Mg₂CdZnO₄ [P4/mmm] by r2SCAN => calculated band gap 0.85 eV
Cd₂ZnTe₃ [Cm], -0.5% [001] uniaxial strain by HSE06@PBE => calculated band gap 1.31 eV
Y₂PCl₃ [P4/mmm], biaxial ε∥ = +0.75%, (100) plane by PBEsol => calculated band gap 0.00 eV
LaCuTa₂O₇ [I4̄m2] by PBE => calculated band gap 0.00 eV
ordered Sn₀.₁₂₅Si₀.₈₇₅C [R3m], +2% [112̄0] uniaxial strain, lateral dimensions fixed by GFN1-xTB (tight binding) => calculated band gap 1.83 eV
FeB₂ [Pnma] by GW (G₀W₀@PBE) => calculated band gap 0.51 eV
ordered Sr₀.₅Ca₀.₅O [P6̄m2], +2% [11̄00] uniaxial strain, lateral dimensions fixed by PBE+D3 => calculated band gap 3.02 eV
Al₃NPAs [P3m1], fixed Ga₃NPAs cell by HSEsol => calculated band gap 0.00 eV
hexagonal GeSb₄Te₇ [P3̄m1], (0001) in-plane biaxial strain of +2.4%, no out-of-plane cell relaxation by HSE03 => calculated band gap 0.45 eV [measured: GeSb4Te7 (amorphous): optical gap = 0.5 eV (film, optical transmission)]
LaNiBN [P4/nmm], biaxial ε∥ = +3%, (100) plane by PBE => calculated band gap 0.00 eV [measured: unstrained LaNiBN (P4/nmm): band gap = 0 eV (a metal, no gap)]
ordered CdSe₀.₃₇₅Te₀.₆₂₅ [Pm], -3.6% [010] uniaxial strain, lateral dimensions fixed by HSE03 => calculated band gap 0.87 eV
Au₂TeO₃ [Pma2] by rev-vdW-DF2 => calculated band gap 0.73 eV
Mg4SeTe3 [P3m1], -1.5% biaxial strain in the (0001) plane, other dimensions held by LDA => calculated band gap 1.95 eV
ordered Hf₀.₂₅Ti₀.₇₅O₂ [C2/m], -1.5% [001] uniaxial strain by r2SCAN => calculated band gap 2.33 eV
KMoS2 [P-1] by SCAN => calculated band gap 1.03 eV
cubic BaZrO₃ by LDA => calculated band gap 3.05 eV [measured: band gap = 5.3 eV (cubic perovskite)]